Simulation summary

[r²SCAN] IrB (space group P63/mmc, no. 194): color coordinate L* = 72, CIELAB red-green coordinate a* = 0.00, color parameter b* = -1, C* value in CIELAB color space = 1
[r²SCAN] Mg8Pd2In (space group C2/m, no. 12): color coordinate L* = 90, CIELAB red-green coordinate a* = -1, color parameter b* = 2, C* value in CIELAB color space = 2
[r²SCAN] RuCuP (space group Pmn21, no. 31): color coordinate L* = 77, CIELAB red-green coordinate a* = -2, color parameter b* = 6, C* value in CIELAB color space = 6
[r²SCAN] PdPtCu6 (space group P4/mmm, no. 123): color coordinate L* = 83, CIELAB red-green coordinate a* = 2, color parameter b* = 5, C* value in CIELAB color space = 6
[r²SCAN] Y2Pt9In (space group P4/mmm, no. 123): color coordinate L* = 81, CIELAB red-green coordinate a* = -1, color parameter b* = -5, C* value in CIELAB color space = 5
[r²SCAN] BaRhPdSi2 (space group I-4m2, no. 119): color coordinate L* = 73, CIELAB red-green coordinate a* = 5, color parameter b* = 5, C* value in CIELAB color space = 7
[r²SCAN] Ni10Ga6B (space group P-31m, no. 162): color coordinate L* = 74, CIELAB red-green coordinate a* = 1, color parameter b* = 7, C* value in CIELAB color space = 7
[r²SCAN] CaZn2Ga2 (space group I4/mmm, no. 139): color coordinate L* = 76, CIELAB red-green coordinate a* = -5, color parameter b* = -4, C* value in CIELAB color space = 7
[r²SCAN] BaPd2InSi (space group P4/nmm, no. 129): color coordinate L* = 83, CIELAB red-green coordinate a* = -8, color parameter b* = 21, C* value in CIELAB color space = 23
[r²SCAN] TiZnInGa (space group Pmmm): color coordinate L* = 79, CIELAB red-green coordinate a* = -2, color parameter b* = 4, C* value in CIELAB color space = 5
[r2SCAN+rVV10] BaZnSb2 (space group I4/mmm, no. 139): color coordinate L* = 62, CIELAB red-green coordinate a* = 2, color parameter b* = -16, C* value in CIELAB color space = 16
[r²SCAN] Ti2ReB2 (space group P4/mbm): color coordinate L* = 74, CIELAB red-green coordinate a* = 4, color parameter b* = -2, C* value in CIELAB color space = 4
[r2SCAN+rVV10] TiNbTe4 (space group P2/m, no. 10): color coordinate L* = 65, CIELAB red-green coordinate a* = -2, color parameter b* = -1, C* value in CIELAB color space = 2
[r²SCAN] La2CoPtN (space group P4/mmm): color coordinate L* = 75, CIELAB red-green coordinate a* = 1, color parameter b* = 7, C* value in CIELAB color space = 7
[r²SCAN] YNiGa3 (space group Pnma): color coordinate L* = 77, CIELAB red-green coordinate a* = 1, color parameter b* = -2, C* value in CIELAB color space = 2
[r²SCAN] La2Zn4Al3Ge (space group P-4m2, no. 115): color coordinate L* = 82, CIELAB red-green coordinate a* = 1, color parameter b* = 1, C* value in CIELAB color space = 2
[r²SCAN] Ti4CuZn (space group P4/mmm, no. 123): color coordinate L* = 81, CIELAB red-green coordinate a* = -2, color parameter b* = 4, C* value in CIELAB color space = 4
[r²SCAN] Er2CdGe2 (space group P4/mbm, no. 127): color coordinate L* = 75, CIELAB red-green coordinate a* = -1, color parameter b* = -1, C* value in CIELAB color space = 2
[r²SCAN] Zr4SiC2P (space group P-6m2, no. 187): color coordinate L* = 76, CIELAB red-green coordinate a* = 4, color parameter b* = 6, C* value in CIELAB color space = 7
[r²SCAN] Mn6Zn2CN (space group P4/mmm, no. 123): color coordinate L* = 75, CIELAB red-green coordinate a* = -1, color parameter b* = 3, C* value in CIELAB color space = 3
[r²SCAN] Ba2CuZn3Ga4 (space group P-4m2, no. 115): color coordinate L* = 78, CIELAB red-green coordinate a* = 4, color parameter b* = 2, C* value in CIELAB color space = 4
[r²SCAN] Zr10Sn3Sb3 (space group P-62m, no. 189): color coordinate L* = 76, CIELAB red-green coordinate a* = -1, color parameter b* = 2, C* value in CIELAB color space = 3
[r²SCAN] Ti3CoBe8 (space group R3m, no. 160): color coordinate L* = 80, CIELAB red-green coordinate a* = 1, color parameter b* = 2, C* value in CIELAB color space = 2
[r²SCAN] Sr7Au3 (space group P63mc, no. 186): color coordinate L* = 87, CIELAB red-green coordinate a* = -3, color parameter b* = 5, C* value in CIELAB color space = 6
[r²SCAN] FeIr4Zn2Ge (space group P4/mmm, no. 123): color coordinate L* = 77, CIELAB red-green coordinate a* = 0.00, color parameter b* = 0.00, C* value in CIELAB color space = 0.00
[r²SCAN] Sr3Pt4In4 (space group Immm, no. 71): color coordinate L* = 77, CIELAB red-green coordinate a* = 2, color parameter b* = 11, C* value in CIELAB color space = 11
[r²SCAN] SrCa2Al9 (space group R-3m, no. 166): color coordinate L* = 85, CIELAB red-green coordinate a* = 1, color parameter b* = 1, C* value in CIELAB color space = 2
[r²SCAN] AgZnSn (space group C2/m, no. 12): color coordinate L* = 89, CIELAB red-green coordinate a* = 0.00, color parameter b* = 0.00, C* value in CIELAB color space = 0.00
[r2SCAN+rVV10] BaSr3Pt (space group I4mm, no. 107): color coordinate L* = 79, CIELAB red-green coordinate a* = -1, color parameter b* = 12, C* value in CIELAB color space = 12
[r²SCAN] Ti3Ta2Ge3 (space group P63/mcm, no. 193): color coordinate L* = 77, CIELAB red-green coordinate a* = -1, color parameter b* = 6, C* value in CIELAB color space = 6
[r²SCAN] MgHfPd3 (space group Cm, no. 8): color coordinate L* = 75, CIELAB red-green coordinate a* = -1, color parameter b* = -1, C* value in CIELAB color space = 2
[r²SCAN] ScZrFeNi (space group P4mm, no. 99): color coordinate L* = 75, CIELAB red-green coordinate a* = 2, color parameter b* = 2, C* value in CIELAB color space = 3